DFT results

crystal; symmetry; theory; result
Sc3Al; P63/mmc; r2SCAN meta-GGA; "shortest Sc–Sc bond length 3.06 angstrom; distance between the nearest scandium and aluminum atoms 3.10 angstrom"
LaNbO6Ti; Pna21, orthorhombic; r2SCAN meta-GGA; "electron mass parallel to the c-axis 1.4 mₑ; electron effective mass along [100] 3.1 mₑ; electron mass parallel to the b-axis 19 mₑ"
KTl2YF6; P21/c; r2SCAN meta-GGA; "energy above the convex hull 45 meV/atom; atomization energy per atom 4.56 eV/atom; theoretical density 5.52 g/cc; ΔE_f with SOC -3.083 eV/atom"
LiO4ScTi; Imma, orthorhombic; r2SCAN meta-GGA; "energy above the convex hull 46 meV/atom; atomization energy per atom 6.37 eV/atom; theoretical density 3.44 g/cc"
Y6MnAs2; P-62m; r2SCAN+rVV10; bulk modulus K 64 GPa
B4Be2Ta3; C2/m, monoclinic; r2SCAN meta-GGA; "imaginary part of the dielectric constant due to interband transitions at 0.5 eV 38; imaginary part of the dielectric constant due to interband transitions at 0.75 eV 20; imaginary part of the dielectric constant due to interband transitions at 1 eV 12; imaginary part of the dielectric constant due to interband transitions at 1.25 eV 13; imaginary part of the dielectric constant due to interband transitions at 1.5 eV 17; imaginary part of the dielectric constant due to interband transitions at 2 eV 22"
Cu5HfZn7; Imm2, orthorhombic; r2SCAN meta-GGA; ΔH_f -0.14 eV/atom
Br6Cl2PbSr3; C2/m, monoclinic; r2SCAN+rVV10; ΔH_f -2.14 eV/atom